Task: estimate the revTPSS result for Ni5CuAl4 (space group P4/mmm) (on the lattice of Ni5CuGa4).
Answer: mean density of states in a window of roughly ±0.2 eV centred on EF 0.465 states/eV per atom

Q: What does DFT-r2SCAN give for Ti2Pd2Co2ZnAl (space group P-4m2)?
A: The mean density of states in a window of roughly ±0.2 eV centred on EF is 0.457 states/eV per atom, the polycrystalline shear modulus in the Voigt-Reuss-Hill approximation is 67.36 GPa, the Young's modulus (Voigt–Reuss–Hill average) is 180.1 GPa, the second-order elastic constant C11 is 221.2 GPa, the second-order elastic constant C12 is 166.9 GPa and the second-order elastic constant C13 is 158.5 GPa.

Q: What does DFT-r2SCAN give for Fe2CoPt2Ni3 (space group Pmmm) (at 8 GPa)?
A: The mean density of states in a window of roughly ±0.2 eV centred on EF is 0.420 states/eV per atom, the spin polarization near EF is -28.20 % and the maximum spin magnetic moment on a single atom is 3.219 μB.

Task: estimate the vdW-DF-C09 result for CTe2 (space group Cmce) (at 3 GPa).
Answer: mean density of states in a window of roughly ±0.2 eV centred on EF 0.197 states/eV per atom

Q: What does DFT-r2SCAN give for SnMoSe3Te (space group Pm)?
A: The mean density of states in a window of roughly ±0.2 eV centred on EF is 0.524 states/eV per atom.

Task: estimate the DFT (LDA) result for Nb2V2B3 (space group C2/m).
Answer: mean density of states in a window of roughly ±0.2 eV centred on EF 0.481 states/eV per atom

Task: estimate the DFT-PBEsol result for Cd3Sn2Se2Te3 (space group C2/m) (-0.75% (001) biaxial strain).
Answer: mean density of states in a window of roughly ±0.2 eV centred on EF 0.179 states/eV per atom, strain energy per atom 0.831 meV per atom and average in-plane stress (tensile positive) -0.633 GPa

Task: estimate the rVV10 result for InTe2 (space group P63/mmc).
Answer: mean density of states in a window of roughly ±0.2 eV centred on EF 0.671 states/eV per atom and energy relative to the Cmcm phase 135.2 meV per atom

Q: What does DFT-r2SCAN give for ordered Mg1.5Zn0.5Au (space group Cmmm) ([010] axis strained by -3%, remaining dimensions unchanged) (remark: doubtful: the k-mesh, or the interpolation on it, may be too coarse)?
A: The mean density of states in a window of roughly ±0.2 eV centred on EF is 0.243 states/eV per atom.

Task: estimate the HSE12s result for Co4NiPt4Cu (space group Cm).
Answer: mean density of states in a window of roughly ±0.2 eV centred on EF 0.319 states/eV per atom, spin polarization near EF -20.81 % and maximum spin magnetic moment on a single atom 2.509 μB

Q: What does DFT-HSE06 give for L12 PdCu3 (space group Pm-3m) (uniaxial strain ε = -1.5% along [110]) (remark: doubtful: the k-mesh, or the interpolation on it, may be too coarse)?
A: The mean density of states in a window of roughly ±0.2 eV centred on EF is 0.253 states/eV per atom and the average Fermi velocity is 10.01 10⁵ m/s.

Task: estimate the DFT-r2SCAN result for MnCrAl6 (space group P4/mmm).
Answer: mean density of states in a window of roughly ±0.2 eV centred on EF 0.377 states/eV per atom, spin polarization near EF -12.32 % and maximum spin magnetic moment on a single atom 2.865 μB

Task: estimate the DFT-r2SCAN result for MnCo (space group Pnma).
Answer: mean density of states in a window of roughly ±0.2 eV centred on EF 0.974 states/eV per atom

Task: estimate the DFT-PBEsol result for VTa8 (space group I4/mmm).
Answer: mean density of states in a window of roughly ±0.2 eV centred on EF 1.376 states/eV per atom

Q: What does DFT-r2SCAN give for AgZrNO (space group P4/mmm)?
A: The mean density of states in a window of roughly ±0.2 eV centred on EF is 0.227 states/eV per atom and the average Fermi velocity is 6.100 10⁵ m/s.

Task: estimate the AM05 result for rocksalt indium(II) telluride ([111] axis strained by +2.4%, remaining dimensions unchanged).
Answer: mean density of states in a window of roughly ±0.2 eV centred on EF 0.494 states/eV per atom, average Fermi velocity 9.394 10⁵ m/s, strain energy per atom 3.983 meV per atom and σ (uniaxial, tension positive) 1.496 GPa

Task: estimate the rSCAN result for Ti3Te4 (space group C2/m) (at a pressure of 4.5 GPa).
Answer: mean density of states in a window of roughly ±0.2 eV centred on EF 0.709 states/eV per atom

Task: estimate the MS-PBEl result for Ga3Sn5 (space group Pmmm) (remark: doubtful).
Answer: mean density of states in a window of roughly ±0.2 eV centred on EF 0.434 states/eV per atom

Q: What does DFT-PBEsol give for CdCuGe2P3As (space group P1)?
A: The mean density of states in a window of roughly ±0.2 eV centred on EF is 0.472 states/eV per atom.

Q: What does WC give for TaRh3 (space group P63/mmc)?
A: The mean density of states in a window of roughly ±0.2 eV centred on EF is 0.666 states/eV per atom.

Task: estimate the r2SCAN+D3(BJ) result for ZrTeSe2 (space group Pm) (fixed ZrTeS2 cell).
Answer: mean density of states in a window of roughly ±0.2 eV centred on EF 0.182 states/eV per atom

Q: What does DFT-r2SCAN give for Ru4Ni3 (space group I4/mmm)?
A: The mean density of states in a window of roughly ±0.2 eV centred on EF is 1.282 states/eV per atom.

Q: What does OFR2 give for Ta3Ni (space group Pm-3n) (remark: doubtful: the average over energy may be far from the value at the Fermi level itself, and can even change the other way)?
A: The mean density of states in a window of roughly ±0.2 eV centred on EF is 0.957 states/eV per atom.

Q: What does mBEEF give for LiY2Cu2 (space group P4/mbm) (at 2 GPa) (remark: doubtful)?
A: The mean density of states in a window of roughly ±0.2 eV centred on EF is 0.812 states/eV per atom.

Task: estimate the DFT-r2SCAN result for La3Cu2Sn4 (space group C2/m) (-1% biaxial strain in the (100) plane).
Answer: mean density of states in a window of roughly ±0.2 eV centred on EF 0.428 states/eV per atom, strain energy per atom 2.661 meV per atom and average in-plane stress (tensile positive) -1.617 GPa

Q: What does DFT (LDA) give for ordered Sn2.5Si0.5C2 (space group Cm) (at a pressure of 8 GPa)?
A: The mean density of states in a window of roughly ±0.2 eV centred on EF is 0.312 states/eV per atom.

Task: estimate the HSEsol result for Pd2Rh2Cu (space group Cmcm) (fixed Ni2Pd2Cu cell).
Answer: mean density of states in a window of roughly ±0.2 eV centred on EF 0.897 states/eV per atom

Task: estimate the HISS+SOC result for LaPdSi2 (space group Cmcm) (+0.75% (001) biaxial strain) (remark: doubtful: the k-mesh, or the interpolation on it, may be too coarse).
Answer: mean density of states in a window of roughly ±0.2 eV centred on EF 0.322 states/eV per atom

Task: estimate the PBEsol+SOC result for VCrIr6 (space group P4/mmm).
Answer: mean density of states in a window of roughly ±0.2 eV centred on EF 0.749 states/eV per atom, maximum spin magnetic moment on a single atom 1.530 μB and maximum magnitude of the site-projected orbital moment 0.027 μB

Q: What does vdW-DF3-opt1 give for Ni6BBi2 (space group Fm-3m) (+1% uniaxial strain along [110])?
A: The mean density of states in a window of roughly ±0.2 eV centred on EF is 0.905 states/eV per atom.

Task: estimate the DFT-HSE06 result for C40 tantalum disilicide (space group P6422) (+1.5% (0001) biaxial strain).
Answer: mean density of states in a window of roughly ±0.2 eV centred on EF 0.250 states/eV per atom

Q: What does HISS give for PtNi2Ge4 (space group R-3m)?
A: The mean density of states in a window of roughly ±0.2 eV centred on EF is 0.231 states/eV per atom.